compound & case & theory & remark & E_seg relative to a substitutional site in bulk Si (negative if bound) [eV] \\
\hline
As substituting for Si at the Σ5 (310)[001] symmetric tilt grain boundary in diamond-cubic Si & substituting for Si 1.9 Å from the boundary plane, charge 0, one solute atom per 0.94 nm² & r2SCAN meta-GGA & not checked against measurements; a carrier is delocalized, so it depends on the cell's size & -0.14 \\